Calculated properties

bixbyite O$_{3}$Y$_{2}$, interstitial Si, in the most stable geometry along its diffusion pathway; r2SCAN meta-GGA (remark: a rival form or path lies close; not checked against measurements); algebraically smallest eigenvalue of P$_{ij}$, the elastic dipole tensor, in the 0 charge state (positive if the crystal expands): 7.0 eV; intermediate eigenvalue of the elastic dipole tensor in charge state 0 (positive for lattice expansion): 15.8 eV; largest eigenvalue of the defect force-dipole tensor at charge 0 (positive when the defect expands the lattice): 22.6 eV
BN (F-43m), C on B's site next to O on N's site, in its lowest form at each charge; HSE06 hybrid DFT (remark: not checked against measurements); minimum principal component of the elastic dipole tensor, charge state +1, Fermi level at the valence band maximum (positive for expansion): -4.9 eV; intermediate principal double-force moment of the defect (elastic dipole, positive = expansive), charge +1, Fermi level at the top of the valence band: -4.9 eV; largest principal value of the elastic dipole tensor in charge state +1 with the Fermi level at the VBM (positive for lattice expansion): 18.8 eV
diamond cubic Si (Fd-3m), Sb on Si's site next to Te on Si's site, in its lowest form at each charge; HSE06 hybrid DFT (remark: the pair may not be bound); minimum principal component of the elastic dipole tensor, charge state +2, Fermi level at the valence band maximum (positive for expansion): 13.9 eV; intermediate principal double-force moment of the defect (elastic dipole, positive = expansive), charge +2, Fermi level at the top of the valence band: 13.9 eV; largest principal value of the elastic dipole tensor in charge state +2 with the Fermi level at the VBM (positive for lattice expansion): 18.4 eV
4H-SiC (P63mc), Mg on Si's site next to interstitial O, in its lowest form at each charge; HSE06 hybrid DFT (remark: not checked against measurements); minimum principal component of the elastic dipole tensor, charge state -2, Fermi level at the valence band maximum (positive for expansion): 15.3 eV; intermediate principal double-force moment of the defect (elastic dipole, positive = expansive), charge -2, Fermi level at the top of the valence band: 24.2 eV; largest principal value of the elastic dipole tensor in charge state -2 with the Fermi level at the VBM (positive for lattice expansion): 35.8 eV
alpha-quartz O$_{2}$Si (P3$_{2}$21), Al dopant on a Si site complexed with an Al dopant on a Si site, charge-state-specific ground-state geometry; HSE06 hybrid DFT (remark: not checked against measurements); algebraically smallest eigenvalue of P$_{ij}$, the elastic dipole tensor, in the 0 charge state (positive if the crystal expands): -6.2 eV; intermediate eigenvalue of the elastic dipole tensor in charge state 0 (positive for lattice expansion): 8.9 eV; largest eigenvalue of the defect force-dipole tensor at charge 0 (positive when the defect expands the lattice): 12.4 eV
monoclinic ZrO2 (P21/c), C on O's site next to Ge on Zr's site, in its lowest form at each charge; DD-r2SCAN (remark: not checked against measurements); minimum principal component of the elastic dipole tensor, charge state +2, Fermi level at the valence band maximum (positive for expansion): -5.8 eV; intermediate principal double-force moment of the defect (elastic dipole, positive = expansive), charge +2, Fermi level at the top of the valence band: 14.1 eV; largest principal value of the elastic dipole tensor in charge state +2 with the Fermi level at the VBM (positive for lattice expansion): 16.5 eV
monoclinic Ga$_{2}$O$_{3}$, Ge dopant on a Ga site complexed with a Ca dopant on a Ga site, charge-state-specific ground-state geometry; DD-r2SCAN (remark: the supercell may bias an open shell's anisotropy; not checked against measurements); minimum principal component of the elastic dipole tensor, charge state +1, Fermi level at the valence band maximum (positive for expansion): 11.5 eV; intermediate principal double-force moment of the defect (elastic dipole, positive = expansive), charge +1, Fermi level at the top of the valence band: 15.0 eV; largest principal value of the elastic dipole tensor in charge state +1 with the Fermi level at the VBM (positive for lattice expansion): 18.7 eV
alpha-Al$_{2}$O$_{3}$, La dopant on an Al site complexed with a La dopant on an Al site, charge-state-specific ground-state geometry; DD-r2SCAN (remark: the supercell may bias an open shell's anisotropy; not checked against measurements); minimum principal component of the elastic dipole tensor, charge state -1, Fermi level at the valence band maximum (positive for expansion): 40.6 eV; intermediate principal double-force moment of the defect (elastic dipole, positive = expansive), charge -1, Fermi level at the top of the valence band: 77.7 eV; largest principal value of the elastic dipole tensor in charge state -1 with the Fermi level at the VBM (positive for lattice expansion): 83.8 eV
diamond-cubic Ge (Fd-3m), Al on Ge's site next to Bi on Ge's site, in its lowest form at each charge; r2SCAN meta-GGA; algebraically smallest eigenvalue of P$_{ij}$, the elastic dipole tensor, in the 0 charge state (positive if the crystal expands): 7.8 eV; intermediate eigenvalue of the elastic dipole tensor in charge state 0 (positive for lattice expansion): 8.4 eV; largest eigenvalue of the defect force-dipole tensor at charge 0 (positive when the defect expands the lattice): 8.4 eV
wurtzite OZn (P6$_{3}$mc), Rh dopant on a Zn site, charge-state-specific ground-state geometry; r2SCAN meta-GGA (remark: not checked against measurements); minimum principal component of the elastic dipole tensor, charge state +2, Fermi level at the valence band maximum (positive for expansion): 6.1 eV; intermediate principal double-force moment of the defect (elastic dipole, positive = expansive), charge +2, Fermi level at the top of the valence band: 9.6 eV; largest principal value of the elastic dipole tensor in charge state +2 with the Fermi level at the VBM (positive for lattice expansion): 14.6 eV
cassiterite (O$_{2}$Sn), Sn vacancy defect complexed with a Nb dopant on a Sn site, charge-state-specific ground-state geometry; DD-r2SCAN (remark: not checked against measurements); minimum principal component of the elastic dipole tensor, charge state -3, Fermi level at the valence band maximum (positive for expansion): 5.2 eV; intermediate principal double-force moment of the defect (elastic dipole, positive = expansive), charge -3, Fermi level at the top of the valence band: 11.0 eV; largest principal value of the elastic dipole tensor in charge state -3 with the Fermi level at the VBM (positive for lattice expansion): 13.2 eV
A-type La$_{2}$O$_{3}$, interstitial H complexed with a Zr dopant on a La site, charge-state-specific ground-state geometry; r2SCAN meta-GGA (remark: not checked against measurements); minimum principal component of the elastic dipole tensor, charge state +2, Fermi level at the valence band maximum (positive for expansion): -4.6 eV; intermediate principal double-force moment of the defect (elastic dipole, positive = expansive), charge +2, Fermi level at the top of the valence band: -1.2 eV; largest principal value of the elastic dipole tensor in charge state +2 with the Fermi level at the VBM (positive for lattice expansion): 5.5 eV
periclase (MgO), Sc dopant on a Mg site complexed with a F dopant on an O site, charge-state-specific ground-state geometry; r2SCAN meta-GGA (remark: the supercell may bias an open shell's anisotropy; not checked against measurements); minimum principal component of the elastic dipole tensor, charge state +1, Fermi level at the valence band maximum (positive for expansion): 7.3 eV; intermediate principal double-force moment of the defect (elastic dipole, positive = expansive), charge +1, Fermi level at the top of the valence band: 8.0 eV; largest principal value of the elastic dipole tensor in charge state +1 with the Fermi level at the VBM (positive for lattice expansion): 10.3 eV
zinc-blende ZnSe (F-43m), vacancy of Zn, in its lowest form at each charge; HSEsol (remark: not checked against measurements); minimum principal component of the elastic dipole tensor, charge state -1, Fermi level at the valence band maximum (positive for expansion): -8.8 eV; intermediate principal double-force moment of the defect (elastic dipole, positive = expansive), charge -1, Fermi level at the top of the valence band: -4.0 eV; largest principal value of the elastic dipole tensor in charge state -1 with the Fermi level at the VBM (positive for lattice expansion): -4.0 eV
β-N$_{4}$Si$_{3}$, Mg dopant on a Si site complexed with a C dopant on a Si site, charge-state-specific ground-state geometry; r2SCAN meta-GGA (remark: the supercell may bias an open shell's anisotropy; not checked against measurements); minimum principal component of the elastic dipole tensor, charge state -1, Fermi level at the valence band maximum (positive for expansion): -0.9 eV; intermediate principal double-force moment of the defect (elastic dipole, positive = expansive), charge -1, Fermi level at the top of the valence band: 2.0 eV; largest principal value of the elastic dipole tensor in charge state -1 with the Fermi level at the VBM (positive for lattice expansion): 21.4 eV
Si2N2O (Cmc21), B on Si's site next to N on O's site, in its lowest form at each charge; r2SCAN meta-GGA (remark: the supercell may bias an open shell's anisotropy; not checked against measurements); minimum principal component of the elastic dipole tensor, charge state +1, Fermi level at the valence band maximum (positive for expansion): -6.0 eV; intermediate principal double-force moment of the defect (elastic dipole, positive = expansive), charge +1, Fermi level at the top of the valence band: -2.6 eV; largest principal value of the elastic dipole tensor in charge state +1 with the Fermi level at the VBM (positive for lattice expansion): 0.4 eV